Calculated properties

formula; space group; case; functional; remark; substitution energy E_sub [eV]
ZrHf3Se7Te; P3m1, #156; Br on the Se site (site 5 of 7), 1 of 21 replaced; rev-vdW-DF2; -; -0.25
Pt2BaAs2; I4/mmm, #139; P on the As site, 1 of 10 replaced; DFT (r2SCAN); -; -0.15
Ag4SiSe4; Cm, #8; Pb on the Ag site (site 2 of 3), 1 of 16 replaced; hybrid DFT (HSE06); doubtful: it includes the strain energy of another functional's geometry; 0.39
Fe2Sr2LiN3; C2/c, #15; Co on the Fe site, 1 of 8 replaced; hybrid DFT (HSE06); -; 0.25
B5P3AsSb; R3m, #160; Ge on the P site (site 3 of 3), 1 of 12 replaced; hybrid DFT (HSE06); -; 1.82
NbV4B6; Cmmm; Mo substituting for V (site 2 of 2), 1 in 16; hybrid DFT (HSE06); doubtful: it includes the strain energy of another functional's geometry; 0.79
Sc5As4S; I4/m, #87; Sb on the As site, 1 of 16 replaced; hybrid DFT (HSE06); -; 1.36
CsCl-type InY; -; Zr on the Y site, 1 of 16 replaced; DFT (PBEsol); -; 0.86
TaNbRu6; I4/mmm; Hf substituting for Ta, 1 in 4; hybrid DFT (HSE06); -; 0.16
Ga2Zn2CaBa; P-3m1, #164; Cd on the Ga site, 1 of 8 replaced; r2SCAN+rVV10+SOC; -; 0.48
MoW4Ta; P21/m, #11; Ti on the Ta site, 1 of 4 replaced; rev-vdW-DF2; doubtful: it includes the strain energy of another functional's geometry; -0.10
MgB7; Imma, #74; Zn on the B site (site 1 of 5), 1 of 28 replaced; DFT (PBEsol); -; 3.66